Simulation summary

Task: estimate the RPBE at r2SCAN's lattice result for the C-Si pair (C_As–Si_Al) in AlAs (charge 0, C3v symmetry, local vibrational mode: the 2nd highest of 5 found about its light atoms, 2-fold degenerate) (remark: further local modes may be missing).
Answer: harmonic wavenumber (64-site cell, one k-point) 566 cm-1

Q: What does rev-vdW-DF2 give for the band of the Si-O stretch of O bonded to Mg and Si (one mode per cell) at the reacting site after the step Mg-O-H* + Hf(NMe2)4 → Mg-O-Hf(NMe2)3* + HNMe2 (earlier: MgCp2 binds at O-H and loses Cp as CpH, then H2O replaces the grafted group's Cp with OH, releasing CpH) on α-cristobalite SiO2(101) with a single-silanol density of 4.9 nm⁻² (in-plane cell area of 1.6 nm²) (remark: such values missed their lab check in r2SCAN+rVV10; the product may have lower forms)?
A: The harmonic wavenumber is 1078 cm-1.

Q: What does rev-vdW-DF2 give for the band of the antisymmetric C-H stretch of CH3 bonded to C (4 modes per cell) at the reacting site after the step ZnEt2 → ZnEt* + Et* on bare Ir(111) (1.0 nm² cell) (remark: such values missed their lab check in r2SCAN+rVV10; the product may have lower forms)?
A: The harmonic wavenumber (intensity-weighted mean) is 2951 cm-1.

Task: estimate the PBEsol result for the band of the symmetric N-H stretch of weakly hydrogen-bonded NH2 bonded to Si (3 modes per cell) at the reacting site before the step N-H* + RuCp2 → N-Ru(C5H5)* + CpH on β-Si3N4(0001) with 6.0 NH2 and 6.0 NH per nm² (1.5 nm² cell) (remark: such values missed their lab check in r2SCAN+rVV10).
Answer: harmonic wavenumber (intensity-weighted mean) 3366 cm-1

Task: estimate the PBEsol at r2SCAN's lattice result for the C-H pair (C_N–H_i) in AlN (charge +1, Cs symmetry, local vibrational mode: the 2nd highest of 2, a bend or wag of H across its bond to C) (remark: may lie within the host's longitudinal optical band).
Answer: harmonic wavenumber 890 cm-1

Task: estimate the PBEsol result for the band of the antisymmetric Hf-O stretch of O bonded to three Hf (the 3rd highest in wavenumber of 3 such; one mode per cell) at the reacting site before the step O-H* + (O)2HfCl2* → (O)3HfCl* + HCl (earlier: HfCl4 binds at O-H and loses Cl as HCl, then the grafted group loses Cl as HCl to another O-H; one surface proton had also moved) on hydroxylated monoclinic HfO2(001), with 7.6 bridging OH per nm² (1.1 nm² cell) (remark: such values missed their lab check in r2SCAN+rVV10; less sure, as it couples to atoms that were held).
Answer: harmonic wavenumber 586 cm-1

Task: estimate the r2SCAN result for the B-Li pair (B_Ga–Li_Ga) in GaN (charge -2, C1 symmetry, local vibrational mode: the 6th highest of 8 found about its light atoms, in a phonon gap) (remark: its lab check passed, but had no case like this; further local modes may be missing).
Answer: harmonic wavenumber 475 cm-1 and harmonic wavenumber (¹⁰B in place of ¹¹B at the defect's B) 478 cm-1

Task: estimate the PBEsol at r2SCAN's lattice result for the F-O pair (F_i–O_i) in zinc blende Si0.5Ge0.5 (an ordered alloy, charge +1, Cs symmetry, local vibrational mode: the highest of 5, mainly a stretch of Si-O).
Answer: harmonic wavenumber (64-site cell, one k-point) 918 cm-1

Task: estimate the HSE06 at r2SCAN's lattice result for the B-P pair (B_Si–P_Si) in 4H-CSi [P63mc] (4H polytype, charge 0, Cs symmetry, local vibrational mode: the 3rd highest of 3 found about its light atoms, in a phonon gap) (remark: its lab check passed, but had no case like this; the defect has a further local mode, which wasn't calculated).
Answer: harmonic wavenumber 702 cm-1

Q: What does PBEsol at r2SCAN's lattice give for the P-vacancy pair (P_In–V_In) in InP (charge -1, Cs symmetry, local vibrational mode: the 2nd highest of 10 found about its light atoms) (remark: further local modes may be missing)?
A: The harmonic wavenumber (64-site cell, one k-point) is 361 cm-1.

Task: estimate the r2SCAN+rVV10 result for the band of the symmetric Pt-C stretch of CH3 bonded to Pt (one mode per cell) at the reacting site after the step Pt(MeCp)Me3 → C9H15Pt* + H* (Pt(MeCp)Me3 dissociates at a C-H bond of the ring's methyl) on Ru(0001), with a quarter layer of O in hcp hollows (2×2) (1.0 nm² cell) (remark: such values missed their lab check in r2SCAN+rVV10; the product may have lower forms).
Answer: harmonic wavenumber 567 cm-1 and harmonic wavenumber with D in place of H 520 cm-1

Task: estimate the r2SCAN+rVV10 result for the band of the antisymmetric deformation of SiH3 bonded to Ge (2 modes per cell) at the reacting site after the step SiH4(g) → SiH3* + H* (at the two atoms of one dimer (bare Ge and bare Ge)) on otherwise Cl-covered Ge(001)-2×1 (2.6 nm² cell) (remark: the product may have lower forms).
Answer: harmonic wavenumber (intensity-weighted mean) 930 cm-1 and harmonic wavenumber with D in place of H 667 cm-1

Q: What does rev-vdW-DF2 give for the band of the umbrella of CH3 bonded to C (3 modes per cell) at the reacting site before the step O-SiH2(NHtBu)* + H2O → O-SiH2(OH)* + tBuNH2 (earlier: SiH2(NHtBu)2 binds at O-H and loses NHtBu as tBuNH2) on amorphous InGaZnO4 with a surface OH density of 6.9 nm⁻² (in-plane cell area of 1.2 nm²) (remark: such values missed their lab check in r2SCAN+rVV10; one small patch, and a learned potential made the glass)?
A: The harmonic wavenumber (intensity-weighted mean) is 1356 cm-1.

Q: What does RPBE at r2SCAN's lattice give for the S-H pair (S_P–H_i) in GaP (charge 0, C3v symmetry, local vibrational mode: the highest of 3 found about its light atoms, mainly a stretch of Ga-H)?
A: The harmonic wavenumber (64-site cell, one k-point) is 1580 cm-1.

Task: estimate the HSE06 at r2SCAN's lattice result for the Si-vacancy pair (Si_As–V_As) in AsGa (charge 0, C1 symmetry, local vibrational mode: the 3rd highest of 3, mainly a stretch of Ga-Si).
Answer: harmonic wavenumber (64-site cell, one k-point) 354 cm-1

Q: What does r2SCAN give for the Hf-Si pair (Hf_Zr–Si_Zr) in monoclinic O2Zr (charge 0, C1 symmetry, local vibrational mode: the highest of 3, mainly a stretch of O-Si) (remark: its lab check passed, but had no case like this; the structure may be metastable in r2SCAN)?
A: The harmonic wavenumber is 905 cm-1, the harmonic wavenumber (³⁰Si in place of ²⁸Si at the defect's Si) is 896 cm-1 and the harmonic wavenumber (¹⁸O in place of ¹⁶O at an O 1.64 Å from the defect's Si) is 879 cm-1.

Q: What does PBEsol give for the band of the symmetric Mo-Si stretch of SiH bonded to four Mo (one mode per cell) at the reacting site after the step SiH2* → SiH* + H* (earlier: SiH4 dissociates at its bond to H, then the fragment gives H to the face) on pristine Mo(110) (in-plane cell area of 1.1 nm²) (remark: such values missed their lab check in r2SCAN+rVV10; the product may have lower forms)?
A: The harmonic wavenumber is 394 cm-1.

Q: What does PBEsol at r2SCAN's lattice give for S on O's site in bixbyite In2O3 [Ia-3] (charge 0, C1 symmetry, local vibrational mode: the only one, mainly a stretch of In-S, in a phonon gap) (remark: its lab check passed, but had no case like this; may lie within the host's longitudinal optical band)?
A: The harmonic wavenumber is 266 cm-1.

Q: What does r2SCAN+rVV10 give for a gain peak (mostly the O-H stretch of hydrogen-bonded OH bonded to three Mg; the higher in wavenumber of 2 such) in the infrared difference spectrum (after less before, reacting groups only, field normal to the surface, 20 cm-1 line width) of the step O-H* + Hf(NMe2)4 → O-Hf(NMe2)3* + HNMe2 on hydroxylated MgO(111), with 13.1 bridging OH per nm² (0.9 nm² cell) (remark: such values missed their lab check in r2SCAN+rVV10; the product may have lower forms)?
A: The harmonic wavenumber is 3622 cm-1.

Task: estimate the HSE06 at r2SCAN's lattice result for the C-H pair (C_As–H_i) in CuAu-I ordered In0.5Ga0.5As (In and Ga in alternate (001) planes (the real alloy is mostly random), charge 0, Cs symmetry, local vibrational mode: the 2nd highest of 6, a bend or wag of H across its bond to C) (remark: the structure may be metastable in r2SCAN).
Answer: harmonic wavenumber (64-site cell, one k-point) 850 cm-1

Q: What does rev-vdW-DF2 give for the band of the C-H stretch of CH bonded to two C and W (mixed with the C-H stretch of CH bonded to two C and two W; 2 modes per cell) at the reacting site after the step RuCp2 → Ru(C5H5)* + C5H5* on pristine W(110) (in-plane cell area of 1.1 nm²) (remark: such values missed their lab check in r2SCAN+rVV10; the product may have lower forms)?
A: The harmonic wavenumber (intensity-weighted mean) is 3066 cm-1.

Q: What does r2SCAN+rVV10 give for the band of the torsion of OH bonded to Si (2 modes per cell) at the reacting site before the step O-H* + MoO2Cl2 → O-MoO2Cl* + HCl on fully OH-passivated Si(111) (one group on each first-layer atom) (in-plane cell area of 1.2 nm²) (remark: an idealized termination; less sure, as it couples to atoms that were held)?
A: The harmonic wavenumber (intensity-weighted mean) is 329 cm-1 and the harmonic wavenumber with D in place of H is 256 cm-1.

Q: What does HSE06 at r2SCAN's lattice give for the F-Si pair (F_O–Si_Y) in cubic O3Y2 (charge 0, C1 symmetry, local vibrational mode: the highest of 3) (remark: its lab check passed, but had no case like this)?
A: The harmonic wavenumber is 764 cm-1.

Q: What does RPBE at r2SCAN's lattice give for the C-Hf pair (C_O–Hf_Al) in α-Al2O3 [R-3c] (charge 0, C1 symmetry, local vibrational mode: the only one) (remark: its lab check passed, but had no case like this)?
A: The harmonic wavenumber is 948 cm-1.

Q: What does r2SCAN+rVV10 give for the band of the Mo-Cl stretch of Cl bonded to Mo (mixed with the La-O stretch of O bonded to La and Mo; one mode per cell) at the reacting site after the step MoO2Cl2 → MoO2Cl* + Cl* on bare h-La2O3(0001) (in-plane cell area of 1.2 nm²) (remark: such values missed their lab check in r2SCAN+rVV10; the product may have lower forms)?
A: The harmonic wavenumber is 389 cm-1.

Task: estimate the rev-vdW-DF2 result for the band of the antisymmetric deformation of CH3 bonded to N (the lower in wavenumber of 2 such; 2 modes per cell) at the reacting site before the step NMe2* + H* → HNMe2 (earlier: HNMe2 dissociates at a bond to H) on pristine Rh(111) (in-plane cell area of 1.0 nm²) (remark: such values missed their lab check in r2SCAN+rVV10).
Answer: harmonic wavenumber (intensity-weighted mean) 1349 cm-1

Task: estimate the PBEsol result for the band of the bend of CH bonded to two C and Co (mixed with the bend of CH bonded to two C; the highest in wavenumber of 3 such; 2 modes per cell) at the reacting site after the step aniline → NHPh* + H* (aniline dissociates at a bond to H) on pristine Co(0001) (in-plane cell area of 0.8 nm²) (remark: such values missed their lab check in r2SCAN+rVV10; the product may have lower forms).
Answer: harmonic wavenumber (intensity-weighted mean) 1336 cm-1

Q: What does PBEsol at r2SCAN's lattice give for the P-vacancy pair (P_Ge–V_O) in hexagonal GeO2 (charge -1, C1 symmetry, local vibrational mode: the 3rd highest of 7, mostly of atoms other than the defect's P, in a phonon gap) (remark: its lab check passed, but had no case like this)?
A: The harmonic wavenumber is 648 cm-1.